Calculated properties

Crystal	Space group	Case	Functional	Remark	Result
Al(111) (clean surface)	-	surface Al atom (bonded to 9 Al, and to C of the adsorbate; 0.3 Å above the adsorbate-free surface's top heavy atom) beside intact adsorbed hexafluorobutadiene, 0.91 nm⁻² coverage	r2SCAN+rVV10	at best metastable, as a reacted form is lower	length of the shortest aluminum–aluminum bond 2.83 angstrom; maximum Al–Al bond length 3.01 angstrom; bond length between surface Al and adsorbate C 2.10 angstrom
wurtzite GaN	P63mc	N on Ga's site, charge +3, Cs symmetry	PBEsol at r2SCAN's lattice	-	length of the defect's shortest N-N bond 1.320 angstrom
unmodified tungsten (110)	-	ordered monolayer of the phosphonic acid C11H26NO3P (R-PO(OH)2 → RPO3H* + ½ H2, R = 11-aminoundecyl), 4.72 molecules per square nanometre, with 1 in the computational cell	rev-vdW-DF2	this kind of calculation missed its lab check; such tilts were far too large	tilt angle of the tails relative to the surface normal 33 deg
monoclinic HfO2	P21/c	C on O's site next to Sc on Hf's site, charge +1, spin 1, on the O site with 3 Hf at a mean 2.08 Å, about C1 symmetry	HSE06 hybrid DFT	the ground state is unsure	total spin-up minus spin-down population of the C atoms 1.22 electrons; total spin-up minus spin-down population of the Hf atoms 0.17 electrons; total spin-up minus spin-down population of the O atoms 0.52 electrons; total spin-up minus spin-down population of the Sc atoms 0.10 electrons
CuAu-I ordered In0.5Ga0.5As	-	S-vacancy pair (S(As)–V(In)), In and Ga in alternate (001) planes (the real alloy is mostly random), charge -2, atom: As with 2 Ga at 2.45 Å and 1 In at 2.61 Å, 2.2 Å from the defect	HSE06 ΔSCF on r2SCAN geometries	such values missed their lab check; one k-point can split like atoms by about 0.3 eV	As 3d binding energy shift with respect to the pristine bulk -0.96 eV
Ru	P63/mmc	Mn-H pair (Mn on Ru's site and interstitial H), 96-site supercell	PBEsol on rescaled r2SCAN geometries	not checked against measurements; the functionals find different magnetic states; only an order of magnitude, with no vibrational entropy	log₁₀ Keq for the pairing reaction X + Y ⇌ XY at 100 °C (dilute limit, concentrations normalized per host atom) 2.4; log₁₀ Keq for the pairing reaction X + Y ⇌ XY at 400 °C (dilute limit, concentrations normalized per host atom) 1.8
AlN(10-10) surface with one NH2 bonded to each topmost Al atom and one H to each topmost N atom	-	reaction N-H* + SiH2(NEt2)2 → N-SiH2(NEt2)* + HNEt2 (first ligand exchange), slab area 0.93 nm² per cell	r2SCAN+rVV10	this method missed its lab check on barriers; a higher saddle may lie on the way; crowded by its periodic images	forward barrier from the adsorbed state 0.89 eV; transition-state energy relative to the separated reactants 0.10 eV; reverse energy barrier from the product state before desorption 0.93 eV; overall activation energy (maximum energy increase from any state to any later state, including desorption) 0.89 eV
HCl attack on a ZrF3-OZr(OH)3 cluster representing ZrO2 with Zr–O bond rupture in aqueous medium	-	with 3 extra waters treated explicitly, 1 mol L⁻¹ preassembled etchant, metal first coordinates the incoming group	PBE0-D3(BJ)/SMD//B3LYP-D4	this method missed its lab check; includes the metal's uptake of water; the metal may hold too few waters; forms with a further bridge, which can be much lower, were left out	free energy of the pre-reaction complex with respect to the isolated reactants at 25 °C -87.7 kJ mol⁻¹
layer of atomically adsorbed N on the Al-terminated Al3Ta(110) face	-	N coverage of 4.3 atoms/nm²	rev-vdW-DF2	this method missed its lab check on pure metals	mean adsorption energy per N atom, N taken from gaseous NH3 minus 3/2 H2, negative if exothermic 0.00 eV
Mo substituting for Si at the (113) twin boundary in C54 TiSi2	-	1.4 solute atoms per nm², with a the shortest axis and c the longest	RPBE	not checked against measurements	segregation energy relative to the equivalent site in bulk TiSi2 (negative if bound), most stable site -1.76 eV
Br/Mo(211) with 12.4 Br atoms nm⁻² adsorbed on the originally clean surface	-	reaction HBr(g) → Br(surface) + 1/2 H2(g), 0.97 nm^2 surface supercell	r2SCAN+rVV10	this method missed its lab check; a rebuilt layer, which a real surface needn't reach; r2SCAN+rVV10's magnetism here may be an artefact	mean differential reaction energy over the range from zero to this coverage -1.60 eV
tetragonal P42/nmc HfO2 co-doped with Gd on 12.5% of cation sites and F on 6.25% of anion sites	-	zero stress, one Hf28Gd4O60F4 special quasirandom structure (SQS)	DFT (PBEsol)	not checked against measurements; the tetragonal cell is distorted, and is tetragonal only on average; 4f levels left out	computed energy band gap (counting any defect levels) 4.43 eV
MoBr adsorbed on the (110) facet of tetragonal-phase MoSi2 terminated by molybdenum and silicon	-	-	rev-vdW-DF2	this method missed its lab check	formation energy relative to Mo(s), HBr(g) and H2(g) -0.35 eV
thermal ALD of Ir on Ir(211) from Ir(acac)3, then H2O	-	doses: 10 Pa for 2 s then 100 Pa for 10 s, with 5 s purges, acac: acetylacetonate	a mean-field microkinetic model on rev-vdW-DF2 (worse than guessing on published processes)	this model missed its lab check; every site acts as a step edge in the model; the model has no sink for the precursor's carbon, so any that stays limits growth; the precursor may go on decomposing, so the real window may end far lower; the film may be impure	lowest deposition temperature within the ALD window, scanned from 50 to 400 °C 225 °C
In-Ga-O in the amorphous phase (In:Ga at. ratio 1:5)	-	Ga atom (neighbours O at 1.78, 1.91 and 1.92 Å; H at 1.59 Å; nearest metal Ga at 2.97 Å; 1.59 Å from the defect) at an O vacancy holding one H (charge +1; as H on metal; the missing O was bonded to 4 Ga; nearest metals Ga at 1.9 Å, Ga at 2.2 Å, Ga at 2.3 Å, Ga at 2.5 Å and Ga at 3.3 Å)	LAK ΔSCF on r2SCAN geometries	not checked against measurements; a learned potential made the glass; without the cell's charged background, about 0.2 eV higher per unit of positive charge	XPS chemical shift ΔEb of the Ga 2p level relative to its mean in the defect-free film -0.10 eV
p(2×2)-reconstructed Si(100) (initially bare, buckled dimers) after an uptake of 10.2 Cl atoms nm⁻²	-	one impact of a neutral 50 eV Ar atom, perpendicular impact 0.1 Å from the topmost atom (Cl), trajectory 0.10 Å from Cl at +1.0 Å relative to the top and 1.68 Å from Si at the top, substrate T = 0 K, depth referenced to the highest host atom, negative values above it	r2SCAN molecular dynamics	one trajectory, not a mean	projectile kinetic energy at 61.7 fs 0.09 eV; projectile kinetic energy at 102.9 fs 0.10 eV; projectile kinetic energy at 144.9 fs 0.13 eV
zb-AlN:Zn,Ge with Zn on 25% and Ge on 25% of cation sites	-	zero stress, one Al24Zn12Ge12N48 special quasirandom structure (SQS)	r2SCAN meta-GGA	not checked against measurements	relative energy with respect to the wurtzite phase 9.7 meV per formula unit
interstitial H in amorphous In-Sn oxide (In:Sn = 5:1)	-	-	HISS	a learned potential made the glass; not checked against measurements; some of its traps are shallow in r2SCAN, and may ionise in a larger cell	sample-to-sample standard deviation of the +1/-1 charge-state transition level, between the ground-state sites of each charge 0.27 eV
Ge(111), with one H on each top Ge atom	-	ordered monolayer of the alkene C12H7F17 (Ge-H* + R-CH=CH2 → Ge-CH2CH2R*, R = 1H,1H,2H,2H-perfluorodecyl), 2.41 molecules per nm², 1 per cell	rev-vdW-DF2	not checked against measurements	energy change per molecule on reaction of the gas with the uncoated surface (negative if energy is released) -1.85 eV; monolayer formation energy per unit area from the uncoated surface and the gas (negative if favourable) -4.4 eV/nm²
aqueous cleavage of the Ge-Ge bond of GeH2-Ge on an edge of a ten-atom cage cut from germanium and capped with H, as on a (100) face (a cluster model of germanium) by HF2⁻	-	3 additional explicit water molecules, 1 M etchant, direct pathway without adduct formation	ωB97M-V/SMD//B3LYP-D4	this method missed its lab check	free energy of the pre-reaction complex with respect to the isolated reactants at 25 °C 24.1 kJ mol⁻¹; ΔG(INT) relative to isolated reactants (bond cleaved, new group on central atom, T = 25 °C) 127.8 kJ mol⁻¹; TS2 free energy referenced to the free reactants (H-transfer step, T = 25 °C) 134.1 kJ mol⁻¹; Gibbs free energy of the product complex relative to the separated reactants at 25 °C 36.7 kJ mol⁻¹
In-Ga-O in the amorphous phase (In:Ga at. ratio 1:1)	-	O atom (bonded to 1 In and 2 Ga; 2.79 Å from the defect) at interstitial H (charge +1; as a hydroxyl; nearest metals Ga at 2.4 Å, Ga at 2.4 Å, In at 2.8 Å, In at 2.9 Å and Ga at 3.0 Å)	r2SCAN meta-GGA	not checked against measurements; a learned potential made the glass; includes a lasting rearrangement of the glass; without the cell's charged background, about 0.2 eV higher per unit of positive charge; with the core hole its sign may differ	initial-state O 1s binding energy relative to the average for oxygen in the defect-free film -0.20 eV; ΔEB(O 1s, initial state) with respect to the same site in the defect-free cell 0.00 eV
amorphous In2O3	-	O atom (bonded to 4 In at 2.16 to 2.24 Å), defect-free, quenched sample 7	LAK on r2SCAN geometries	such values missed their lab check; a learned potential made the glass	C_Q(¹⁷O) 2.79 MHz
Ag atom dissolved interstitially in amorphous La2Si2O7	-	charge state 0, averaged over the lowest-energy site in each cell	r2SCAN meta-GGA	a learned potential made the glass	Bader charge on the Ag atom 0.14 e; total magnetic moment 1 μB
single Cr adatom on bare CoSi2(111), ending in a Si-Co-Si trilayer	-	-	rev-vdW-DF2	the same calculation in r2SCAN+rVV10 missed its lab check on metal adatoms; functionals disagree on its spin	Ead, free-atom reference (negative for exothermic adsorption) -4.158 eV